{"formula": "tetragonal LiMn2FeO4", "sg": "I-42m", "xc": "r2SCAN+U", "stabilisation energy of the lowest-energy order found (collinear or non-collinear) with respect to the candidate's own magnetic order [meV per magnetic atom]": 4.5, "frozen-geometry noncollinear (NCL) energy gain [meV per magnetic atom]": 4.0, "∠(S_i, S_j) for the closest spins that are neither parallel nor antiparallel [degrees]": 140, "stabilisation energy of non-collinear magnetic order with respect to the lowest-energy collinear order [meV per magnetic atom]": 4.5, "noncoplanar stabilization energy relative to the most stable coplanar or collinear spin configuration [meV per magnetic atom]": 0.0, "E_FM − E_min (minimum over collinear and non-collinear orders) [meV per magnetic atom]": 244}